According to r2SCAN meta-GGA, V_O–F complex near the a-Al2O3/a-InGaZnO4 interface (0.7 Å into the amorphous InGaZnO4 from interface 2) (remark: one site in one model; not checked against measurements) has a binding energy with respect to atomic F (positive = exothermic binding), q = +1 → +1 of 7.65 eV.